| Compound | Space group | Case | Theory | Remark | Result |
|---|---|---|---|---|---|
| HfO2 | Pca21 | Sc on Hf's site | HSE06 | - | nearest-neighbor Sc-O distance (charge state +1) 1.99 angstrom; magnitude of the Sc displacement from its lattice site for defect charge +1 0.29 angstrom; nearest-neighbor Sc-O distance (charge state -1) 2.05 angstrom; magnitude of the Sc displacement from its lattice site for defect charge -1 0.03 angstrom |
| tetragonal tin monoxide | - | Sc on the Sn site | r2SCAN+rVV10 | - | nearest-neighbor Sc-O distance (charge state +1) 2.06 angstrom; magnitude of the Sc displacement from its lattice site for defect charge +1 0.25 angstrom |
| MgO (magnesium oxide) | - | Sc on the Mg site | r2SCAN | this charge state isn't settled | nearest-neighbor Sc-O distance (charge state 0) 2.14 angstrom; magnitude of the Sc displacement from its lattice site for defect charge 0 0.00 angstrom |
| zeta-niobium pentoxide | - | Sc on the Nb site | HSE06 | - | nearest-neighbor Sc-O distance (charge state 0) 1.97 angstrom; magnitude of the Sc displacement from its lattice site for defect charge 0 0.20 angstrom; nearest-neighbor Sc-O distance (charge state -1) 2.02 angstrom; magnitude of the Sc displacement from its lattice site for defect charge -1 0.19 angstrom; nearest-neighbor Sc-O distance (charge state -2) 1.98 angstrom; magnitude of the Sc displacement from its lattice site for defect charge -2 0.07 angstrom |